Computed values

[r²SCAN on HSE06 geometries] Si2N2O [Cmc21], Co on Si's site, charge -1, spin 2, about C1 symmetry, nucleus: Si with 1 O at 1.63 Å and 3 N at 1.68 to 1.73 Å, 3.01 Å from the atom with the most spin (remark: the isotropic part lacks core polarization): isotropic ²⁹Si hyperfine coupling a = 2.83 MHz, axial ²⁹Si hyperfine coupling b (A∥ = a + 2b) = -0.32 MHz
[HSE] Fe_i (within the layer) in free-standing single-layer InSe (remark: the same atoms are lower as another defect; such sites, shapes and spins missed their lab check): net spin moment (charge 0) = 2 μB, distance from the Fe atom to its nearest neighbour, In (charge 0) = 2.66 Å, Bader charge of the Fe atom (charge 0) = -0.03 e, net spin moment (charge -1) = 3 μB, distance from the Fe atom to its nearest neighbour, Se (charge -1) = 2.38 Å, Bader charge of the Fe atom (charge -1) = 0.43 e
[DD-RSH-CAM] hafnium zirconate [P2_1, monoclinic], interstitial P, an ordered alloy (remark: the guest may have taken a host atom's site; this charge state isn't settled): distance from the P atom to its nearest neighbour, Hf (charge -5) = 2.42 Å
[rev-vdW-DF2] otherwise H-terminated Si(001)-2×1, band of the Ge-B stretch of BH2 bonded to Ge and Si (mixed with the Si-B stretch of BH2 bonded to Ge and Si; one mode per cell) at the reacting site after the step B2H6(g) → BH3* + BH3(g) (at the two atoms of one dimer (bare Si and bare Ge)), 2.4 nm² cell (remark: the product may have lower forms): harmonic wavenumber = 482 cm-1